## Ti solute at the Σ5(210)[001] STGB in fcc Al, solute on the Al site 2.9 Å away from the interface plane, boundary area of 0.89 nm² per solute atom
r2SCAN meta-GGA results
remark: this method missed its lab check; may depend on the cell's size
impurity segregation energy with respect to the substitutional position in bulk Al (negative = attractive): -0.19 eV